DFT results

tetragonal Hf₂ZrNi₄Sb₄ [I-42m]; r2SCAN meta-GGA; mean vibrational wavenumber of the Hf sublattice: 131 1/cm; mean vibrational wavenumber of the Zr sublattice: 186 1/cm; mean vibrational wavenumber of the Ni sublattice: 202 1/cm; mean vibrational wavenumber of the Sb sublattice: 146 1/cm
lithium formate monohydrate (CH₃LiO₃); r2SCAN and r2SCAN+rVV10; electronic part of the relative permittivity (ε_el): 2.18; ε_ion: 1.70; index of refraction: 1.48; linear birefringence: 0.158; reflectance R (hν < E_g): 0.037; electronic part of the polarisability (α_el): 4.94 Å³ per formula unit
pyrite-type SiN₂; r2SCAN meta-GGA; ΔE_f: -0.6 eV atom⁻¹
langasite-type Ba₃Fe₃TaSi₂O₁₄; r2SCAN+U; root-mean-square displacement of barium along the c axis at 298 K: 0.090 angstrom; rms thermal displacement of Ba atoms normal to the c axis at 298 K: 0.089 angstrom; root-mean-square displacement of iron along the c axis at 298 K: 0.076 angstrom; rms thermal displacement of Fe atoms normal to the c axis at 298 K: 0.081 angstrom; root-mean-square displacement of tantalum along the c axis at 298 K: 0.069 angstrom; rms thermal displacement of Ta atoms normal to the c axis at 298 K: 0.081 angstrom